DFT results

Compound  Space group  Case  Method  Ionisation energy [eV]
NbBiLi2O6  R-3  (11-20) facet, thickness t = 7.9 Å  HSE06@PBE  8.38
BiAs  C2/m  (100) surface, 3.6 Å film  vdW-DF-cx  4.59